First-principles data

formula, space group, case, theory, remark, result
Cr6GaGe (chromium gallium germanide), "Pm-3, cubic", -, DFT (PBEsol), -, volume per atom 11.7 Å^3/atom
Se3 Te3 Ti1 Zr2, "P3m1, trigonal", under 4.5 GPa, MGGAC, -, calculated band gap Eg 0.00 eV
MgCdZn2O4 (magnesium cadmium zinc oxide), "R3m, rhombohedral", +1% equibiaxial strain in (11-20), DFT-LDA, -, volume per atom 12.5 Å^3/atom
Fe4PtNi, Cmmm, -, WC, -, density of states within about 0.2 eV of the Fermi energy 0.986 states/eV per atom; spin polarisation of the electronic states near the Fermi level -6.58 %; largest local magnetic moment (spin contribution) 2.563 μ_B
intermetallic Au2CuGa, "P4/mmm, tetragonal", -, r2SCAN meta-GGA, -, density of states within about 0.2 eV of the Fermi energy 0.270 states/eV per atom; ⟨vF⟩ 11.41 10⁵ m/s
Bi2RuAlO6 (bismuth ruthenium aluminum oxide), "R-3, rhombohedral", +1% equibiaxial strain in (0001), MACE-MPA-0 (machine-learned potential), -, E(ε) − E(0) 2.123 meV atom⁻¹; direction-averaged in-plane stress σip (positive for tension) 2.779 GPa
intermetallic Ti6MoCo5, "Immm, orthorhombic", -, r2SCAN meta-GGA, -, net spin moment 0.26 μ_B/atom
Ba2GeSe4, P21/m, -, DFT (PBEsol), -, hole effective mass (harmonic mean over directions) 0.355 m_e
As4 Hg2 Si1 Sn1, "I-42m, tetragonal", -, r2SCAN meta-GGA, -, E_f 0.00 eV/atom
intermetallic MoPt7, "P-6m2, hexagonal", -, PBEsol+SOC, -, density of states within about 0.2 eV of the Fermi energy 1.195 states/eV per atom
Cl2 F2 Ru1, "Cmmm, orthorhombic", -, DFT-LDA, not the ground state, largest local magnetic moment (spin contribution) 0.898 μ_B
CrTa2Se4 (chromium tantalum selenide), "C2/m, monoclinic", using the HfTa2Se4 cell parameters, r2SCAN meta-GGA, -, calculated band gap Eg 0.00 eV
SrPb2Br6 (strontium lead bromide), "R-3m, rhombohedral", -, DFT-LDA, doubtful: it includes the strain energy of another functional's geometry, E_f -1.55 eV/atom
intermetallic Nb4Mo3Co2, "P-3m1, trigonal", -, PET-OMat-S (machine-learned potential), without LO-TO splitting, top zone-centre optical mode 229 cm^-1
CdY, Pm-3m, on the lattice of ZnY, optB88-vdW, -, bulk modulus K 106 GPa
intermetallic Sc4CoAu2Ga, "R-3m, rhombohedral", -, MACE-MPA-0 (machine-learned potential), -, C44 27.84 GPa; Poisson's ratio (Hill) 0.335; longitudinal sound speed in the polycrystalline material 4.007 km s⁻¹; shear sound speed (polycrystalline) 1.996 km s⁻¹; Debye temperature derived from elastic moduli 252.1 K